Computed values

## hydrogen-terminated silicon (110) surface with one H atom on each topmost Si, SiH3Cl adsorbed, 1.25 nm² periodic slab model
r2SCAN+rVV10 results
nearest-neighbour distance from the molecule's Si to surface H: 2.99 angstrom